Simulation summary

PET-OMAD-S (machine-learned potential) predicts that SrCa₃Ag₈ in C2 has a GH of 19.31 GPa, a VRH-averaged elastic modulus E of 51.69 GPa, a maximum phonon frequency at Γ (simulation cell) of 198.1 cm^-1, a mixing enthalpy with respect to Imma CaAg₂ and Imma SrAg₂ of 3.883 meV per atom, a Hill-averaged Poisson ratio of 0.338 and a longitudinal sound velocity vl (polycrystalline) of 3.488 km s⁻¹.

r²SCAN gives a Mg₄RhNi(110) slab in P4/mmm (4.4 Å film) a specific surface energy of 1.25 J/m2.

HISS+SOC gives RuWNiCuAl4 in Fmm2 a calculated VBM–CBM gap of 0.00 eV.

LDA gives an Ag₂Se(100) slab in Pnma (10.5 Å film) (remark: doubtful: the cells may differ in a second way, such as a distortion that only some of them made, so their differences needn't come from the stated change) an E_vac − E_VBM of 5.52 eV.

HSE06 gives the (110) surface of half-Heusler TiNiGe in F-43m (5.9 Å film) (remark: doubtful) a work function Φ of 4.19 eV.

r2SCAN+D3(BJ) gives a CsO₄Br(001) slab in I4₁/amd (14.8 Å film) a specific surface energy of 0.17 J/m2.

HISS gives a Ca₆Mg₂O(111) slab in Fm3̄m (5.8 Å film) (remark: doubtful) a density of electronic states g(E) within roughly 0.2 eV on either side of the Fermi level of 0.727 states/eV per atom.

MS-PBEl gives a neutral vacant Se site (Va_Se) (6-fold site) in In₆Se₃S₂ in C2/m (33-atom cell) a density of electronic states g(E) within roughly 0.4 eV on either side of the Fermi level of 0.316 states/eV per atom.